hydroxylated m-HfO2(001) with 7.6 bridging OH/nm², band of the bend of OH bonded to two Hf and Mo (the lower in wavenumber of 2 such; one mode per cell) at the reacting site after the step O-H* + MoO2Cl2 → O-MoO2Cl* + HCl, A_cell = 1.1 nm² by DFT-PBEsol (remark: not checked against measurements; the product may have lower forms; less sure, as it couples to atoms that were held; rough, from few k-points) => IR intensity per cell summed over both in-plane directions 360 km/mol
α-cristobalite SiO2(101) slab bearing 4.9 single silanols (≡Si-OH) per square nanometer of surface, band of the O-H stretch of OH bonded to Hf and Zn (one mode per cell) at the reacting site after the step Hf-O-H* + ZnEt2 → Hf-O-ZnEt* + C2H6 (earlier: HfCl4 binds at O-H and loses Cl as HCl, then H2O replaces the grafted group's Cl with OH, releasing HCl (three times)), A_cell = 1.6 nm² by r2SCAN+rVV10 (remark: such values missed their lab check in r2SCAN+rVV10; the product may have lower forms) => harmonic frequency ω 3851 cm-1, anharmonic frequency (Morse estimate) 3664 cm-1, ν̃_harm with H replaced by ²H 2805 cm-1
In-Ga-Zn oxide (amorphous, 1:1:2 metal atomic ratio), Ga atom (bonded to 4 O; 3.43 Å from the defect) at an O vacancy holding two H (charge 0; as two H on metals; the missing O was bonded to 1 Ga and 2 Zn; nearest metals Ga at 1.9 Å, Zn at 1.9 Å, Zn at 2.1 Å, Zn at 3.1 Å and Ga at 3.3 Å) by LAK on r2SCAN geometries (remark: such values missed their lab check; a learned potential made the glass; the sign means little, as η is near 1) => ⁷¹Ga QCC (C_Q) -17.7 MHz
In-Ga-Zn oxide (amorphous, 3:1:1 metal atomic ratio), O atom (bonded to 2 In and 1 Ga; 3.68 Å from the defect) at an O vacancy with one H 3.6 Å away (charge -1; as H on metal; the missing O was bonded to 3 In; the metals nearest to the vacant site are Ga at 1.7 Å, In at 1.7 Å, In at 2.3 Å, In at 3.1 Å and In at 3.1 Å) by HSE06 on r2SCAN geometries (remark: such values missed their lab check; a learned potential made the glass; it may ionize in a larger cell; metals trap two of the electrons, and in HSE06 such forms are almost never as stable as charge +1) => ¹⁷O quadrupole coupling constant (C_Q) 5.15 MHz
single Sc atom on unsupported graphene with a six-carbon hole (one ring) functionalized with F, one per rim atom on all 6 rim atoms by r2SCAN+rVV10 (remark: not checked against measurements; a trap on the path costs more to leave; leaving the opening costs more) => permeation barrier across the sheet, referenced to the landing site 0.27 eV
cobalt monoaluminide (Pm-3m, #221), migration of the helium interstitial, at the top of the highest barrier on the 3D diffusion pathway, 1 Al and 1 Co neighboring He by DFT-r2SCAN (remark: run without spin, though r2SCAN would give the crystal moments) => minimum He-Al distance 1.58 angstrom, minimum He-Co distance 1.59 angstrom, d(He–nearest ideal Al site) 1.20 angstrom, He hop length 1.99 angstrom
non-crystalline In-Zn oxide of metal composition In:Zn = 1:5, Zn atom (bonded to 4 O at 1.93 to 2.00 Å), pristine, quenched model 4 by r2SCAN with semicore states (remark: such values missed their lab check; a learned potential made the glass; the sign means little, as η is near 1) => C_Q (e²qQ/h) of ⁶⁷Zn -17.0 MHz
anatase TiO2(001) with a terminal hydroxyl coverage of 4.7 OH/nm², reaction (O)2Ti(OiPr)2* + H2O → (O)2Ti(OH)(OiPr)* + iPrOH (co-reactant's ligand exchange; following O-H* + Ti(OiPr)4 → O-Ti(OiPr)3* + iPrOH and then O-H* + O-Ti(OiPr)3* → (O)2Ti(OiPr)2* + iPrOH; the grafted Ti is bonded to two O of the surface), lateral cell area of 1.28 nm² by ωB97M-V//r2SCAN+rVV10 (remark: r2SCAN+rVV10 missed its lab check on barriers) => surface reaction barrier from the adsorbed reactant, E_act 0.37 eV, apparent activation energy (TS relative to the separated reactants) -0.22 eV, E_a,rev (from adsorbed products) 0.26 eV, overall activation energy, largest rise from any state to a later one, with desorption included 0.86 eV
the gas-phase oxidative addition IrCl(CO)2 + CH3OH → IrH(CH3O)Cl(CO)2 by transition-state theory with Eckart tunneling on CCSD(T)//ωB97X-D3(BJ) (remark: the same calculation in ωB97M-V missed its lab check on rates; may be far slower at low pressure; the pair may be trapped as a complex; its basis overbinds saddles with such heavy atoms, so the barrier is probably too low) => decadic logarithm of the reaction rate constant in cm³ per molecule per second at 100 °C in the high-pressure limit -19.6, decadic logarithm of the reaction rate constant in cm³ per molecule per second at 200 °C in the high-pressure limit -18.6, decadic logarithm of the reaction rate constant in cm³ per molecule per second at 300 °C in the high-pressure limit -17.9, decadic logarithm of the reaction rate constant in cm³ per molecule per second at 400 °C in the high-pressure limit -17.3
reaction in water with HF and In(NH2)2(NH3)(NHIn(NH2)2(NH3)) as reactants and InF(NH2)2(NH3) and In(NH2)3(NH3) as products, 1 mol dm⁻³ in pure water, undissociated forms, no explicit solvent by ωB97M-V/C-PCM//B3LYP-D4 (remark: checked against only a few measurements) => Δ_rG(25 °C) -74.2 kJ mol⁻¹
3C-carborundum, silicon-site magnesium, 3C polytype, charge +1, spin 3/2, about Td symmetry, nucleus: Mg with 4 C at 2.13 Å, part of the defect, 2.13 Å from the atom with the most spin by DFT-HSE06 => C_Q(²⁵Mg) 0.00 MHz, spin density integrated over the atom's Voronoi cell 0.156 electrons, spin-up minus spin-down s occupation in the atom's PAW sphere -0.014 electrons, N_p↑ − N_p↓ in the atom's PAW sphere 0.060 electrons, d-orbital spin population in the atom's PAW sphere 0.021 electrons
bare RuAl(110) surface, ordered monolayer of C6H6O (R-OH → RO* + ½ H2, R = phenyl) by BEEF-vdW on rev-vdW-DF2 geometries (remark: this kind of calculation missed its lab check; r2SCAN+rVV10's magnetism here may be an artefact; at one density or more, a ring has leant over, and binds through its carbons) => preferred areal density based on per-molecule energy (3.19 versus 3.99) 3.19 molecules/nm²
amorphous-phase InGaZnO4, In atom (with a share of the trapped electrons; neighbours O at 2.13, 2.26, 2.32, 2.33 and 2.60 Å; nearest metal In at 2.93 Å; 2.01 Å from the defect) at an O vacancy with one H 4.2 Å away (charge -1; as H on metal; the missing O was bonded to 2 In, 1 Ga and 1 Zn; the metals nearest to the vacant site are In at 1.6 Å, In at 2.0 Å, Zn at 2.2 Å, Ga at 3.3 Å and Ga at 3.4 Å) by HSE06 ΔSCF on r2SCAN geometries (remark: not checked against measurements; a learned potential made the glass; metals trap two of the electrons, and in HSE06 such forms are almost never as stable as charge +1; without the cell's charged background, about 0.2 eV higher per unit of positive charge) => XPS chemical shift ΔE_b of the In 3d level relative to its mean in the defect-free film -0.65 eV
amorphous In-Ga-Zn oxide (In:Ga:Zn = 4:1:1), O atom (bonded to 1 In, 1 Ga and 2 Zn; 3.59 Å from the defect) at interstitial H (charge -1; as a hydroxyl; nearest metals Zn at 2.4 Å, In at 2.7 Å, In at 3.1 Å, Ga at 3.1 Å and Ga at 3.2 Å) by LAK on r2SCAN geometries (remark: such values missed their lab check; a learned potential made the glass; it may ionize in a larger cell; metals trap two of the electrons, and in HSE06 such forms are almost never as stable as charge +1; includes a lasting rearrangement of the glass; the sign means little, as η is near 1) => ¹⁷O quadrupole coupling constant (C_Q) -2.58 MHz
Ru(CO)4 on Ru(0001) with 5.9 preadsorbed O atoms per nm², lateral cell area: 1.02 nm² by rev-vdW-DF2 (remark: this method missed its lab check on clean surfaces) => adsorption energy ΔE_ads (exothermic negative) -3.05 eV
silicon carbodiimide nitride (Aea2, #41), silicon-site silver by DD-RSH-CAM (remark: a further charge may be stable) => lower limit of the stable charge states -3 e
In-Ga-Zn oxide (amorphous, 2:1:3 metal atomic ratio), O atom (bonded to 2 Ga and 2 Zn at 1.84 to 2.14 Å), pristine, quenched model 7 by LAK on r2SCAN geometries (remark: such values missed their lab check; a learned potential made the glass; the sign means little, as η is near 1) => ¹⁷O quadrupole coupling constant (C_Q) -2.74 MHz
AlSb (F-43m) at 6.25% Se occupancy of the Sb site (1.1×10²¹ Se atoms per cm³), neutral dopant repeated periodically, cell clamped at the dopant-free r2SCAN+rVV10 lattice, SO coupling ignored by LAK on r2SCAN geometries (remark: not checked against measurements) => VBM energy of the doped crystal relative to the pristine VBM, after alignment at the host cores -0.108 eV, unfolded spectral weight of the valence band maximum 93 %, Se contribution to the valence band maximum 1.5 %, host-core-aligned shift of the conduction band minimum (CBM) with doping -0.133 eV, remaining spectral weight at the bottom of the conduction band 66 %, fraction of the conduction band edge state on selenium 9.7 %
SiH2 adsorbed on Ru/Si-terminated CsCl-type RuSi(110) precovered with 14.4 Si per nm², 0.97 nm² cell by optB88-vdW//rev-vdW-DF2 (remark: the same calculation in rev-vdW-DF2 missed its lab check on clean surfaces; the surface itself rearranges) => formation energy (reference species: SiH4(g), H2(g)) -0.35 eV, coverage-induced change in adsorption energy from the clean surface (positive if weaker) 0.37 eV
tungsten (110) surface with a half-monolayer (2×1) oxygen overlayer in threefold hollow sites, after adsorption of 14.2 chlorine atoms per square nanometer, A = 1.13 nm² per surface cell by RPBE//r2SCAN+rVV10 (remark: a rebuilt layer, which a real surface needn't reach; r2SCAN+rVV10 missed its lab check on level shifts) => vacuum level relative to the Fermi level 5.44 eV, ΔΦ relative to the unmodified surface 0.60 eV
lead monoselenide (Fm-3m, #225), cleavage fracture on (110) planes, cleavage across an interplanar gap of 2.18 Å, exposing Pb and Se atoms on each side by DFT-r2SCAN => decohesion stress at 1.05 Å opening without atomic relaxation 5.72 GPa, decohesion stress at 1.4 Å opening without atomic relaxation 4.34 GPa, decohesion stress at 1.9 Å opening without atomic relaxation 2.62 GPa, decohesion stress at 2.6 Å opening without atomic relaxation 1.18 GPa, decohesion stress at 3.6 Å opening without atomic relaxation 0.34 GPa
wurtzite GaN (P63mc), Fe on Ga's site next to In on Ga's site, charge +1, spin 2, about Cs symmetry, nucleus: N with 1 Fe at 1.94 Å and 3 Ga at 1.98 to 1.99 Å, 1.94 Å from the atom with the most spin by DFT-HSE06 => ¹⁴N Fermi contact hyperfine constant 5.23 MHz, dipolar hyperfine coupling T of ¹⁴N (A∥ = A_iso + 2T) -1.16 MHz, ¹⁴N nuclear quadrupole coupling constant 0.75 MHz, asymmetry parameter η 0.62, spin density integrated over the atom's Voronoi cell 0.090 electrons, spin-up minus spin-down s occupation in the atom's PAW sphere 0.007 electrons
zinc blende gallium monoarsenide (F-43m, #216), titanium interstitial defect, charge +1, spin 3/2, about Td symmetry, nucleus: Ga with 4 As at 2.45 to 2.46 Å, 6.21 Å from the atom with the most spin, mean of 12 alike by PBEsol on HSE06 geometries (remark: the isotropic part lacks core polarization) => isotropic hf interaction constant a of ⁶⁹Ga 4.45 MHz, b(⁶⁹Ga) (axial hf term, A∥ = a + 2b) 0.14 MHz
H/Si(111) (1 ML, one H on each top Si), reacted atomic S (turned into SH (with H from the slab, on Si)), θ = 0.87 nm⁻² by r2SCAN on r2SCAN+rVV10 geometries (remark: other products may be lower) => vacuum level with the adsorbate relative to that of the adsorbate-free surface 0.09 eV